Calculated properties

HISS predicts that InGaSe3 in P21/m has a calculated Eg^dir of 1.706 eV.